Computed values

r2SCAN with HSE06 band edges predicts that Al on Ge's site in MgGe2O5 (P-1) (site 1b at 0 0 0.5) (remark: further charges may be stable) has a (0/-1) acceptor level above the valence band of 1.64 eV and a (0/-1) acceptor level below the conduction band of 3.02 eV.
HSE06 hybrid DFT gives a Fe-for-Ga substitution (Fe(Ga)) in cubic ordered Ga0.75Al0.25P (P-43m) a (0/-1) acceptor level above the valence band of 0.77 eV and a (0/-1) acceptor level below the conduction band of 1.53 eV.
HSE06 hybrid DFT gives a N-for-S substitution (N(S)) in distorted perovskite calcium hafnium sulfide (4c (0.47, 0.25, 0.62)) a (+3/-1) transition level above the valence band of 0.47 eV and a (+3/-1) transition level below the conduction band of 1.87 eV.
HSE06 hybrid DFT gives Sb on Ge's site in Hg2GeO4 (Fddd) a (+1/0) donor level above the valence band of 2.24 eV and a (+1/0) donor level below the conduction band of 0.04 eV.
HSE06 hybrid DFT gives a N-for-O substitution (N(O)) in rhombohedral Ba2SrTeO6 (R-3) a (+2/0) transition level above the valence band of 1.53 eV, a (+2/0) transition level below the conduction band of 3.75 eV, a (0/-1) acceptor level above the valence band of 2.40 eV and a (0/-1) acceptor level below the conduction band of 2.88 eV.
r2SCAN with HSE06 band edges predicts that H at an interstitial site (H(i)) in sphene (calcium titanium silicate) (C2/c) (remark: further charges may be stable) has a (+1/0) donor level above the valence band of 3.89 eV and a (+1/0) donor level below the conduction band of 0.80 eV.
DD-RSH-CAM predicts that H at an interstitial site (H(i)) in tetragonal ordered Sr0.5Ca0.5Se (P4/nmm) has a (+1/-1) transition level above the valence band of 2.15 eV and a (+1/-1) transition level below the conduction band of 1.48 eV.
HSE06 hybrid DFT predicts that a Se-on-Bi antisite defect (Se(Bi)) in orthorhombic ordered Bi2Se1.5S1.5 (Pmc21) (site multiplicity 2, Wyckoff letter b, coordinates 0.5, 0.21, 0.65) (remark: further charges may be stable) has a (+1/-1) transition level above the valence band of 1.12 eV and a (+1/-1) transition level below the conduction band of 0.57 eV.